Within r2SCAN+rVV10, CaYbSbI [#160] is found to have a ⟨V_Bader⟩(Ca) of 15.5 Å^3, a ⟨V_Bader⟩(Yb) of 19.1 Å^3, a ⟨V_Bader⟩(Sb) of 49.0 Å^3 and a ⟨V_Bader⟩(I) of 48.6 Å^3.
SrPaMo2O8 [I-4] was studied in r2SCAN+U, where its ⟨V_Bader⟩(Sr) equals 14.7 Å^3, its ⟨V_Bader⟩(Pa) equals 15.2 Å^3, its ⟨V_Bader⟩(Mo) equals 11.4 Å^3 and its ⟨V_Bader⟩(O) equals 13.2 Å^3.
Cu3TiTe2S2 [#35] was studied in DFT-r2SCAN, where its ⟨V_Bader⟩(Cu) equals 15.2 Å^3, its ⟨V_Bader⟩(Ti) equals 10.1 Å^3, its ⟨V_Bader⟩(Te) equals 36.3 Å^3 and its ⟨V_Bader⟩(S) equals 26.9 Å^3.
Ba3RhAg [#11] was studied in DFT-r2SCAN, where its ⟨V_Bader⟩(Ba) equals 35.1 Å^3, its ⟨V_Bader⟩(Rh) equals 31.4 Å^3 and its ⟨V_Bader⟩(Ag) equals 49.9 Å^3.
Be4B6O12Se [#217] was studied in DFT-r2SCAN, where its ⟨V_Bader⟩(Be) equals 1.6 Å^3, its ⟨V_Bader⟩(B) equals 1.1 Å^3, its ⟨V_Bader⟩(O) equals 11.8 Å^3 and its ⟨V_Bader⟩(Se) equals 32.4 Å^3.
Within DFT-r2SCAN, BaSO3 [P21/m] is found to have a ⟨V_Bader⟩(Ba) of 23.9 Å^3, a ⟨V_Bader⟩(S) of 11.0 Å^3 and a ⟨V_Bader⟩(O) of 15.6 Å^3.
La4Ru3 [#12] was studied in DFT-r2SCAN, where its ⟨V_Bader⟩(La) equals 24.2 Å^3 and its ⟨V_Bader⟩(Ru) equals 25.4 Å^3.
Within r2SCAN+rVV10, Ca3TeS2 [#164] is found to have a ⟨V_Bader⟩(Ca) of 13.7 Å^3, a ⟨V_Bader⟩(Te) of 44.0 Å^3 and a ⟨V_Bader⟩(S) of 34.3 Å^3.
La2IrGa2 [#12] was studied in DFT-r2SCAN, where its ⟨V_Bader⟩(La) equals 24.1 Å^3, its ⟨V_Bader⟩(Ir) equals 26.8 Å^3 and its ⟨V_Bader⟩(Ga) equals 22.7 Å^3.
Cd(BrO3)2·2H2O [#19] was studied in r2SCAN+rVV10, where its ⟨V_Bader⟩(Cd) equals 13.8 Å^3, its ⟨V_Bader⟩(H) equals 1.9 Å^3, its ⟨V_Bader⟩(Br) equals 13.3 Å^3 and its ⟨V_Bader⟩(O) equals 15.3 Å^3.
Within DFT-r2SCAN, ordered Ba0.5Ca0.5Pd [#38] is found to have a ⟨V_Bader⟩(Ba) of 27.8 Å^3, a ⟨V_Bader⟩(Ca) of 16.1 Å^3 and a ⟨V_Bader⟩(Pd) of 32.1 Å^3.
ordered W0.5Mo0.5Mn2 [#216] was studied in DFT-r2SCAN, where its ⟨V_Bader⟩(W) equals 18.0 Å^3, its ⟨V_Bader⟩(Mo) equals 16.2 Å^3 and its ⟨V_Bader⟩(Mn) equals 11.8 Å^3.